Computed values

crystal & space group & system & theory & remark & result \\
\hline
amorphous Ga-Zn oxide (Ga:Zn = 2:1) & - & Zn atom (bonded to 3 O; to 4 O without the defect; 2.42 Å from the defect) at interstitial H (charge -1; as a hydroxyl; nearest metals Ga at 2.3 Å, Zn at 2.4 Å, Ga at 2.5 Å, Ga at 2.5 Å and Zn at 2.7 Å) & r²SCAN & not checked against measurements; a learned potential made the glass; metals trap two of the electrons; includes a lasting rearrangement of the glass; without the cell's charged background, about 0.2 eV higher per unit of positive charge; with the core hole its sign may differ & initial-state Zn 1s core-level shift (CLS) from the mean Zn binding energy in the defect-free film 1.00 eV; change in the atom's initial-state Zn 1s binding energy on introducing the defect 1.59 eV \\
AsH3 on clean Ni(111) & - & adsorbed without dissociation, 1.20/nm² & r2SCAN+rVV10 & this method missed its lab check; at best metastable, as a reacted form is lower in r2SCAN+rVV10 & adsorption energy E_ads (negative = exothermic) -1.11 eV \\
bare Si0.5Ge0.5(100), with buckled dimers (p(2×2)) & - & one impact of a neutral 50 eV Ar atom, incident along the normal, on a line that passes 0.80 Å from Ge at the top and 1.81 Å from Ge 1.5 Å below the top, slab at 0 K, at the moment of the greatest force on the projectile & r2SCAN molecular dynamics & one trajectory, not a mean & net force on the projectile 81.2 eV/Å; rNN(projectile–Ge) 1.40 Å; depth z of the projectile (z = 0 at the topmost host atom, z > 0 below) -0.94 Å; kinetic energy carried by the projectile 22.53 eV \\
am-In2O3 & - & O atom (neighbours In at 2.12 Å (which has 4 O), In at 2.15 Å (6 O), In at 2.32 Å (6 O), In at 2.35 Å (6 O); 3.56 Å from the defect) at interstitial H (charge -1; as H on metal; nearest metals In at 2.0 Å, In at 2.1 Å, In at 2.4 Å, In at 2.8 Å and In at 3.3 Å) & r2SCAN ΔSCF & not checked against measurements; a learned potential made the glass; usually not the lowest form at this charge; without the cell's charged background, about 0.2 eV higher per unit of positive charge & ΔEB(O 1s) with respect to the pristine-film O average 0.01 eV \\
a bilayer of HfSSe (S-Hf-Se from the bottom) on ZrS2 sliding from AbC AbC to AbC BcA stacking & - & sites lettered from the bottom, anions in capitals, strained to a common lattice & LDA & not checked against measurements & cell parameter a 3.613 Å; change in the electrostatic potential rise from the vacuum below to the vacuum above -30.6 mV; magnitude of ΔP_2D/2 on switching (out-of-plane dipole per unit area) 0.135 pC/m; Eb for sliding from AbC AbC stacking 38.37 meV per unit cell; sliding barrier per unit area out of AbC AbC stacking 3.395 meV/Å²; Eb for sliding from AbC BcA stacking 0.67 meV per unit cell \\
the reaction Hf(CH3)* + H* → Hf* + CH4* on Si-terminated HfSi(210) (axes b < c < a) & - & - & rev-vdW-DF2 & this method puts whole depositions too far uphill & surface reaction energy ΔE, each adsorbate in its own cell 0.49 eV \\
single S adatom on uncoated TaC(100) & - & - & r2SCAN+rVV10 & - & shortest distance to an Ta atom at the transition state of the lowest-barrier hop 2.33 Å; Δz from the clean surface's topmost atom, at the saddle point of the hop with the lowest activation energy 2.17 Å; q_Bader at the saddle point of the easiest hop -0.88 e; Hirshfeld spin moment (absolute value) of the diffusing adatom at the top of the lowest hopping barrier 0.00 μ_B \\
gaseous Cd2Br4, the dimer of CdBr2 & - & from the crystal with space group P63mc, Z = 2 per primitive cell & rev-vdW-DF2 & - & dipole moment 0.00 D; lowest harmonic vibrational frequency 12 cm⁻¹ \\
a shorted capacitor of polar (Pca21) Hf0.5Zr0.5O2 (001) between O-ended RuO2(100) electrodes & - & 8 cation planes thick, ordered alloy, rutile RuO2 strained to fit the film, abrupt single-domain model, polarization counted from cubic fluorite, with 1/2 O removed and 1/2 F added for each outermost cation at its top interface, polarized toward the top interface, planes counted from the interface that the polarization points away from & r2SCAN+rVV10 & not checked against measurements; an electrode reconstructed & average cation Bader charge in cation layer 1 2.66 e; average cation Bader charge in cation layer 2 2.67 e; average cation Bader charge in cation layer 3 2.67 e; average cation Bader charge in cation layer 4 2.67 e; average cation Bader charge in cation layer 5 2.67 e; average cation Bader charge in cation layer 6 2.67 e \\
monoclinic hafnium(IV) oxide & P21/c & S–Si complex (S_O–Si_Hf), charge -1, spin 1/2, on the O site with 4 Hf at a mean 2.20 Å, about C1 symmetry, nucleus: Hf with 6 O at 2.03 to 2.21 Å and 1 S at 2.50 Å, 4.33 Å from the atom with the most spin & r2SCAN on HSE06 geometries & this charge is never the stable one; the isotropic part lacks core polarization & A_iso(¹⁷⁷Hf) 38.7 MHz; axial part (A∥ − A_iso)/2 of the ¹⁷⁷Hf hyperfine tensor 4.32 MHz \\
wurtzite aluminium nitride & P63mc & C–Si complex (C_N–Si_Al), charge +1, spin 1/2, about Cs symmetry, nucleus: N with 4 Al at 1.87 to 1.93 Å, 3.07 Å from the atom with the most spin & DD-PBE0 on HSE06 geometries & - & ¹⁴N Fermi contact hyperfine constant 6.61 MHz; axial part b of the ¹⁴N hyperfine interaction (A∥ = a_iso + 2b) 3.62 MHz; ¹⁴N NQCC 0.52 MHz; site spin magnetisation (Voronoi-cell integration) 0.066 electrons \\
hafnium zirconate & Cmmm & Na-for-Zr substitution & DD-RSH-CAM & - & transition level ε(0/+) measured from the VBM 1.58 eV \\
amorphous In-Ga-Zn oxide (In:Ga:Zn = 3:2:1) & - & Ga atom (bonded to 4 O; 3.65 Å from the defect) at interstitial H (charge -1; as a hydroxyl; nearest metals Ga at 2.5 Å, In at 2.7 Å, In at 2.9 Å, In at 2.9 Å and In at 3.0 Å) & r²SCAN & such values missed their lab check; a learned potential made the glass; it may ionize in a larger cell; metals trap two of the electrons, and in HSE06 such forms are almost never as stable as charge +1; includes a lasting rearrangement of the glass & nuclear quadrupole coupling constant C_Q of ⁷¹Ga -13.7 MHz; asymmetry ηQ of the quadrupole coupling tensor 0.74 \\
m-ZrO2 (-111) slab in vacuum (P21/c, 6 cation layers) & - & with 2 H2O taken up on each face, doped with 1 Ge for Zr per 44 Å² cell, dopants in the second cation layer & r2SCAN on r2SCAN+rVV10 geometries & the same calculation in r2SCAN+rVV10 missed its lab check & segregation energy of Ge from the film's middle, negative if favorable -0.124 eV per Ge \\
aqueous [V(NO3)(H2O)5]²⁺ & - & capped trigonal prismatic, triplet, ligand bound by 2 O; ligand, in any protonation state: nitrate & ωB97M-V/SMD//B3LYP-D4 with 12 explicit outer waters & - & total charge on the outer waters from IAO population analysis 0.71 e \\
splitting of surface-bound NH3 into surface-bound NH2 and H on the rhodium (111) surface already carrying 1.9 ethylcyclopentadienyl ligands per square nanometer & - & 1.57 nm² surface supercell & optB88-vdW//rev-vdW-DF2 & not checked against measurements & surface reaction energy ΔE, each adsorbate in its own cell 0.04 eV \\
a Ga vacancy near the interface of pseudomorphic In0.5Ga0.5As on InP(001) & - & 5.2 Å into the In0.5Ga0.5As from interface 1, at a site bonded to 4 As & TASK & one site in one model; one charge is only metastable; the defect moves or rebonds away from this site; the same calculation in HSE06 missed its lab check & ε(+3/+2) − E_VBM, In0.5Ga0.5As -0.06 eV \\
thermal ALD of CuAl on Al/Cu-terminated η2-CuAl(001) (axes b < c < a) from Cu(hfac)(vtms), then Al(CH3CH(CH2)CH3)3 & - & doses: 10 Pa for 2 s then 100 Pa for 10 s, with 5 s purges, hfac: hexafluoroacetylacetonate, vtms: vinyltrimethylsilane, SiC5H12 & a mean-field microkinetic model on RPBE//rev-vdW-DF2 (worse than guessing on published processes) & this model missed its lab check; the precursor already loosens a ligand as it lands; the model has no sink for the precursor's carbon, so any that stays limits growth; saturation is unsure, as dense layers rebuild the surface; no growth of CuAl, with solid Al2O3 favoured; that may be false, as this functional puts deposition too far uphill & net growth per cycle of aluminum at a deposition temperature of 100 °C 0.00 atoms/nm²; net growth per cycle of copper at a deposition temperature of 100 °C 0.00 atoms/nm²; net growth per cycle of aluminum at a deposition temperature of 200 °C 0.00 atoms/nm²; net growth per cycle of copper at a deposition temperature of 200 °C 0.00 atoms/nm²; net growth per cycle of aluminum at a deposition temperature of 300 °C 0.00 atoms/nm²; net growth per cycle of copper at a deposition temperature of 300 °C 0.00 atoms/nm² \\
reaction AlH3(N(CH3)3)* → AlH2(N(CH3)3)* + H* on Al-terminated Al3Ti(110) precovered with 15.0 F per nm² & - & 1.4 nm² surface supercell & optB88-vdW//rev-vdW-DF2 & the same calculation in rev-vdW-DF2 missed its lab check on clean surfaces' barriers; the layer has a lower arrangement that the search missed; the barrier may be far too high, as the path may not begin at the reactant's lowest pose; the surface itself rearranges; counts from the reactant's rearranged layer; the top may be too high, as its layer is in a higher form than the reactant's; may include a further rebuilding of the surface; any barrier to entering the layer is left out & apparent activation energy relative to the gas-phase reactant -0.06 eV \\
S on Si's site near the interface of pseudomorphic Si0.75Ge0.25 on Si(001) & - & d_int = 3.4 Å (in Si, from interface #1) & r²SCAN & one site in one model; one charge is only metastable; the same calculation in HSE06 missed its lab check & ε(+2/+1) − E_VBM, Si0.75Ge0.25 -0.02 eV \\
indium on the hafnium site near the interface of a-HfO2 on a-In3GaZn2O8 & - & d = 2.1 Å from interface 1 into a-HfO2, local coordination 8 × O & r²SCAN & one site in one model; shallow levels aren't counted & thermodynamically stable charge state with EF at the valence band maximum of amorphous In3GaZn2O8 1 e; stable charge state with the Fermi level at the conduction band minimum of a-In3GaZn2O8 -1 e \\
non-polar orthorhombic (Pbcn) HfO2 with uncompensated vacancies on 1.56% of the O sites & - & lattice-matched to the (001) plane of the polar phase at 0% biaxial strain, in its own lowest-energy orientation, Hf32O63 supercell & r²SCAN & not checked against measurements & calculated VBM–CBM gap (counting any defect levels) 2.1 eV \\
Cu(CF3C(O)CC(CF3)O)(hfac) adsorbed on Al/Cu-terminated θ-CuAl2(101) & - & hfac: hexafluoroacetylacetonate & r2SCAN+rVV10//rev-vdW-DF2 & the same calculation in rev-vdW-DF2 missed its lab check; the surface itself rearranges & formation energy (reference states: Cu(s), H2O(g), CH4(g), HF(g), H2(g)) 18.89 eV \\
lithium fluoride & Fm-3m & fully relaxed (001)[110] shear deformation & r²SCAN & this method missed its lab check & ideal shear strength (ISS) taken as the first peak in true stress 10.6 GPa; τ_ideal/G 0.152 \\